DFT results

transition-state theory on rev-vdW-DF2//r2SCAN+rVV10 predicts that the reaction O-[C4H12NSi]* + Hf(NO3)4 → O-Hf(NO3)3* + [C4H12NSi]NO3 at a full inhibitor layer of bis(dimethylamino)dimethylsilane (bound by SiMe2(NMe2)2 + H* → SiC4H12N* + C2H7N; 2.1 per nm²), less one molecule per cell, on amorphous SiO2 with 4.1 OH/nm² (in-plane cell area 1.45 nm², pressure of the gas 10 Pa) (remark: not checked against measurements; one patch of a glass that a learned potential made; the reference layer relaxed to a lower form; the slab has a lower form; with estimated vibrations) has a log10 of the rate constant from the adsorbed state in s⁻¹ at 250 °C of -7.7.
transition-state theory on rev-vdW-DF2//r2SCAN+rVV10 predicts that the reaction N-H* + Hf(OtBu)4 → N-Hf(OtBu)3* + tBuOH (Hf(OtBu)4 = tetrakis(tert-butoxo)hafnium) on β-phase Si3N4(0001) covered by 6.0 OH and 6.0 NH per nm² (in-plane cell area 1.50 nm², pressure of the gas 10 Pa) (remark: this method missed its lab check on sticking probabilities; a higher saddle may lie on the way; the slab has a lower form; with estimated vibrations) has a log10 of the rate constant from the adsorbed state in s⁻¹ at 250 °C of -4.8.